| compound | case | method | remark | result |
|---|---|---|---|---|
| amorphous SiO$_{2}$ with a surface Si-CH$_{3}$ density of 4.1 nm⁻² | etch step (*O)3Si(CH3) + HF(g) + NH3(g) → (*O)3SiF + CH4(g) + NH3(g) (HF replacing CH3, with NH3 as the proton's relay), initial coordination shell of the reacting Si: 3 O at 1.61, 1.64 and 1.66 Å plus 1 C at 1.84 Å, scissile bond 1.84 Å, supercell area 1.45 nm² | HSE06-D3(BJ)//r2SCAN+rVV10 with a ωB97M-V cluster correction | r2SCAN+rVV10 missed its lab check on barriers; a higher saddle may lie on the way; may include the release of crowding strain; one patch of a glass that a learned potential made; one site of one small amorphous model; the saddle covers only a later part of the step; the saddle covers only part of the step | reverse barrier (from the adsorbed products) 2.72 eV |
| (2×1)-reconstructed Si$_{0.5}$Ge$_{0.5}$(100) surface with each dimer atom terminated by one hydrogen atom | etch step (*Si)Si(OH)3 + H2O(g) + H2O(g) → *SiH + H2O(g) + Si(OH)4(g) (H2O breaking the last Si-Si back bond, with a second H2O as the proton's relay; once the site has reacted with 2 H2O), cleaving the 2.36 Å bond of the Si initially bound to O (1.63, 1.64, 1.65 Å) and a second Si (2.36 Å), 1.22 nm² slab cell | HSE06-D3(BJ)//r2SCAN+rVV10 | r2SCAN+rVV10 missed its lab check on barriers; may include the relief of strain in an etched pit; one random arrangement of the alloy | reverse barrier (from the adsorbed products) 1.82 eV |
| Ge dangling bond with three Ge back-bonds in the near-interface region of Ge(001) covered by GeO$_{2}$ | 1.5 Å into the Ge from interface 2, total charge 0, reaction: Ge-H → bare Ge + H in a nearby bond | HISS | one path at one site in one model; may include a change elsewhere in the stack; more than one step, with one saddle converged; the products have a lower arrangement; not checked against measurements | reverse barrier 0.57 eV |
| an In dangling bond (backed by two P and one O) near the interface of HfO2 on In-terminated InP(001) | 0.9 Å into the InP from interface 2, the lower cation-terminated (001) face of InP against HfO2, total charge 0, reaction: In• + H2 → In-H + H | RPBE | one path at one site in one model; the released atom ends up bonded, not free; not checked against measurements | reverse barrier 0.38 eV |
| Cl/Si(100)-(2×1) with Cl-Si-Si-Cl dimers | etch step (*O)(*Si)(*SiCl)SiCl + Cl2(g) → (*O)(*Si)SiCl2 + *SiCl2 (Cl2 breaking the Si-Si dimer bond; O inserted in one of its back bonds), cell area 1.18 nm² | HSE06-D3(BJ)//r2SCAN+rVV10 with a ωB97M-V cluster correction | r2SCAN+rVV10 missed its lab check on barriers; a lower path may exist; the molecule's second half may instead land elsewhere or escape | reverse barrier 3.30 eV |
| AlN(0001), with three F for every four top Al atoms | etch step *AlF2 + HF(g) → *AlF2-F + H (on 1 N) (HF splitting its H-F bond), cell area 1.00 nm² | rev-vdW-DF2//r2SCAN+rVV10 | not checked against measurements; other bonds change too; the polar slab has an unscreened field; the product isn't quite the equation's | reverse barrier 0.70 eV |
| Si dangling bond with mixed back-bonding (two C, one N) near nitrided-SiO$_{2}$-covered 4H-SiC(11$\bar{2}$0) | 0.6 Å into the 4H-SiC from interface 1, total charge 0, reaction: Si-H + HF → Si-F + H2 | RPBE | one path at one site in one model; the products have a lower arrangement; not checked against measurements | reverse barrier 1.64 eV; reaction energy (final less initial state) -0.53 eV |
| Si dangling bond with three Si back-bonds in the near-interface region of Si(001) covered by Si$_{2}$N$_{2}$O | 1.0 Å into the Si from interface 2, total charge +1, reaction: Si-H + H in a bond of the channel → bare Si + H2 | r2SCAN | one path at one site in one model; the H2 is bound to the site; the same calculation in HSE06 missed its lab check | reverse barrier 0.24 eV |
| a-Al$_{2}$O$_{3}$ surface, OH coverage 7.2 nm⁻² | etch step *Al + *OH + HCl(g) + H2O(g) → *Al-Cl + H2O(g) + H2O(g) (HCl turning OH into H2O, with H2O as the proton's relay), 1.11 nm² supercell | r2SCAN+rVV10 | not checked against measurements; a barrierless path may exist; a higher saddle may lie on the way; one patch of a glass that a learned potential made; other bonds change too; the saddle covers only a later part of the step; the saddle covers only part of the step; the saddle may be that of another motion; the surface is metastable, as it has a lower form | reverse barrier (from the adsorbed products) 0.26 eV |
| a Si dangling bond (backed by two Si and one O) near the interface of SiO2 on Si(001) | 1.2 Å into the Si from interface 1, total charge 0, reaction: Si• + H2O → Si-OH + H | HISS | one path at one site in one model; the released atom ends up bonded, not free; an end point may not be fully relaxed; more than one step, with one saddle converged; not checked against measurements | reverse barrier 1.38 eV |
| missing O atom near the interface of Al$_{2}$O$_{3}$ on In$_{0.5}$Ga$_{0.5}$As(001) terminated by cations | 2.0 Å into the amorphous Al2O3 from interface 1, the upper cation-terminated (001) face of In0.5Ga0.5As against Al2O3, total charge +1, reaction: H in the O vacancy → the vacancy + H on a nearby anion | HISS | one path at one site in one model; the products have a lower arrangement; not checked against measurements | reverse barrier 0.31 eV |
| clean β-Si$_{3}$N$_{4}$(10$\bar{1}$0) surface | etch step *NH + HBr(g) → Br (on 1 Si) + *NH-H (HBr splitting its H-Br bond; once the site has reacted with 1 HBr), cell area 1.32 nm² | RPBE//r2SCAN+rVV10 | not checked against measurements; a barrierless path may exist; other bonds change too | reverse barrier 3.48 eV |